DFT results

Within r2SCAN, BaPt3Si (P4mm) is found to have a mean atoms-in-molecules (AIM) charge on Ba of 1.32 e, a mean atoms-in-molecules (AIM) charge on Pt of -0.92 e and a mean atoms-in-molecules (AIM) charge on Si of 1.46 e. Within r2SCAN, Sc2Sn (Pnma) is found to have a mean atoms-in-molecules (AIM) charge on Sc of 1.15 e and a mean atoms-in-molecules (AIM) charge on Sn of -2.31 e.